DFT results

* Ca₃AuIn₂ intermetallic (P4/mmm, no. 123): DFT-PBEsol calculated band gap 0.00 eV
* FrK₄Br₅ (francium potassium bromide) (Immm, no. 71): DFT (r2SCAN) lowest optical-branch frequency at the BZ center (negative for an imaginary mode) 21.50 1/cm
* Li₅CuO₄ (lithium copper oxide) (C2/m, no. 12): r2SCAN+D3(BJ) ΔH_f -1.77 eV atom⁻¹
* Mg2BiN3 (Cmc21): r2SCAN+D3(BJ) average volume per atom 14.2 Å³/atom